With r2SCAN+rVV10, we obtain for the reaction O-H* + Hf(MeCp)2Me2 → O-Hf(MeCp)Me2* + MeCpH (Hf(MeCp)2Me2 = dimethylbis(methylcyclopentadienyl)hafnium) on O-terminated TiN(111) with 1 ML O on the sites of the next N layer and H on 1/3 of the O atoms (1.62 nm² cell) (remark: not checked against measurements) an E(separated products) − E(separated reactants) of -0.84 eV.